DFT results

hexagonal gallium(III) sulfide (P6_1), antimony-on-gallium substitution (Sb_Ga) (site 1 of 2), 1/12 substitution by HSE06 => substitution energy 2.24 eV
SrAl4O7 (C2/c), Na substituting for Al (site 1 of 2), 1 in 8 by PBEsol => substitution energy 8.20 eV
Ba2LaNbO6 (R-3), titanium-on-niobium substitution (Ti_Nb), 1/4 substitution by WC (remark: doubtful: it includes the strain energy of another functional's geometry) => substitution energy 1.52 eV
ZrTaCSn (P-3m1), oxygen-on-carbon substitution (O_C) (next to 6 Zr), 1/8 substitution by MACE-MPA-0 (machine-learned potential) => substitution energy -2.79 eV
Hf2Zr2VS10 (P3m1), chlorine-on-sulfur substitution (Cl_S) (site 2 of 10), 1/30 substitution by r²SCAN+D3(BJ) => substitution energy -0.38 eV
ordered In0.5Ga0.5N (Cm), oxygen-on-nitrogen substitution (O_N) (site 8 of 8), 1/16 substitution by r²SCAN+rVV10 => substitution energy -1.61 eV
Ga3NAs2 (C222_1), indium-on-gallium substitution (In_Ga) (next to 2 N), 1/12 substitution by PBEsol (remark: doubtful: it relaxed to a cell whose proportions differ from the given one's by over 8%) => substitution energy 0.50 eV
ordered Mg0.25Cd0.25Zn0.5Se (Pmm2), indium-on-magnesium substitution (In_Mg), 1/4 substitution by r²SCAN => substitution energy 2.65 eV